the aqueous cleavage of the Si-F bond of Si(SiH3)3-F (a cluster model of silicon after a halogen's etch) by water, 6 further explicit waters, in pure water, associative path; PBE0-D3(BJ)/SMD//B3LYP-D4 (remark: this method missed its lab check); Gibbs free energy of the intermediate (adduct) relative to the separated reactants at 25 °C: 55.0 kJ/mol
aqueous W-O scission with H3PO4 as the etching species (WO2(OH)-OWO2OH cluster for WO3), 3 further explicit waters, etchant at 1 mol/L, a path on which the metal first binds the new group; PBE0-D3(BJ)/SMD//B3LYP-D4 (remark: this method missed its lab check; includes the metal's uptake of water; the metal may hold too few waters; forms with a further bridge, which can be much lower, were left out); Gibbs energy with respect to the infinitely separated reactants of the intermediate with the bond intact and a new group other than water coordinated to the metal at 25 °C: -32.7 kJ/mol; ΔG(isolated reactants → transition state 2) for cleavage of the W–O bond at 25 °C: 13.2 kJ/mol; ΔG_PC relative to isolated reactants (T = 25 °C): -22.4 kJ/mol
H3PO4-induced Si-Br cleavage in Si(SiH3)3-Br (halogen-etched Si cluster model, aqueous), 3 further explicit waters, etchant at 1 mol/L, associative path; r2SCAN-D4/SMD//B3LYP-D4 (remark: this method missed its lab check); Gibbs free energy of the intermediate (adduct) relative to the separated reactants at 25 °C: 12.0 kJ/mol; relative Gibbs energy of TS2 (Si-Br cleavage and H transfer, 25 °C, separated reactants = 0): 16.7 kJ/mol
aqueous Y-O scission with HF as the etching species (YF2(H2O)-OY(OH)2(H2O) cluster for Y2O3), 3 further explicit waters, etchant at 1 mol/L, a path on which the metal first binds the new group; LC-ωPBE-D3(BJ)/SMD//B3LYP-D4 (remark: this method missed its lab check; includes the metal's uptake of water; the metal may hold too few waters; forms with a further bridge, which can be much lower, were left out); Gibbs energy with respect to the infinitely separated reactants of the intermediate with the bond intact and a new group other than water coordinated to the metal at 25 °C: -118.8 kJ/mol; ΔG(isolated reactants → transition state 2) for cleavage of the Y–O bond at 25 °C: -90.2 kJ/mol
aqueous Y-O scission with HF as the etching species (YCl2(H2O)-OY(OH)2(H2O) cluster for Y2O3), 3 further explicit waters, etchant at 1 mol/L, a path on which the metal first binds the new group; ωB97M-V/C-PCM//B3LYP-D4 (remark: this method missed its lab check; includes the metal's uptake of water; the metal may hold too few waters; forms with a further bridge, which can be much lower, were left out); Gibbs energy with respect to the infinitely separated reactants of the intermediate with the bond intact and a new group other than water coordinated to the metal at 25 °C: -226.0 kJ/mol; ΔG(isolated reactants → transition state 2) for cleavage of the Y–O bond at 25 °C: -165.1 kJ/mol; ΔG_PC relative to isolated reactants (T = 25 °C): -178.7 kJ/mol
Ga–As bond scission in GaCl2(H2O)-AsH2, a molecular model of GaAs, via acidic hydrolysis with H3O⁺ in water, 3 further explicit waters, etchant at 1 mol/L, hydrolysis; PBE0-D3(BJ)/SMD//B3LYP-D4 (remark: this method missed its lab check; includes the metal's uptake of water; the metal may hold too few waters); ΔG(separated reactants → intermediate) at 25 °C (bond intact, no new groups on the metal other than aqua ligands): 38.3 kJ/mol
Si(SiH3)3-Br + HF2⁻ (Si-Br cleavage in water, cluster model of halogen-etched Si), no further explicit waters, etchant at 1 mol/L, associative path; r2SCAN-D4/SMD//B3LYP-D4 (remark: this method missed its lab check; with so few waters the separated reactants lie too high, so the etchant seems too reactive); Gibbs free energy of the intermediate (adduct) relative to the separated reactants at 25 °C: -23.2 kJ/mol; ΔG_PC relative to isolated reactants (T = 25 °C): -36.9 kJ/mol
the aqueous cleavage of the Ge-O bond of Ge(SiH3)3-OH (a cluster model of SiGe) by acid hydrolysis with H3O⁺, 3 further explicit waters, etchant at 1 mol/L, associative path; PBE0-D3(BJ)/SMD//B3LYP-D4 (remark: this method missed its lab check; a structure keeps a stray imaginary mode); Gibbs free energy of the intermediate (adduct) relative to the separated reactants at 25 °C: 23.4 kJ/mol
aqueous Ga-O scission with H3PO4 as the etching species (GaCl2(H2O)-OGa(OH)2(H2O) cluster for Ga2O3), 3 further explicit waters, etchant at 1 mol/L, a path on which the metal first binds the new group; ωB97M-V/SMD//B3LYP-D4 (remark: this method missed its lab check; a structure keeps a stray imaginary mode; includes the metal's uptake of water; the metal may hold too few waters; forms with a further bridge, which can be much lower, were left out); Gibbs energy with respect to the infinitely separated reactants of the intermediate with the bond intact and a new group other than water coordinated to the metal at 25 °C: -30.0 kJ/mol
aqueous cleavage of the Si-O bond of SiF3-OSO2OH (a cluster model of SiO2 in sulfuric acid) by HF with H3O⁺, 3 further explicit waters, etchant at 1 mol/L, its parts already together, associative path; ωB97M-V/SMD//B3LYP-D4 (remark: this method missed its lab check); Gibbs free energy of the intermediate (adduct) relative to the separated reactants at 25 °C: -36.2 kJ/mol
the aqueous cleavage of the Si-O bond of Si(OH)3-OGa(OH)2(H2O) (a cluster model of a silicate of Ga) by F⁻, 3 further explicit waters, etchant at 1 mol/L, associative path; PBE0-D3(BJ)/SMD//B3LYP-D4 (remark: this method missed its lab check; includes the metal's uptake of water; the metal may hold too few waters; forms with a further bridge, which can be much lower, were left out); Gibbs free energy of the intermediate (adduct) relative to the separated reactants at 25 °C: 3.8 kJ/mol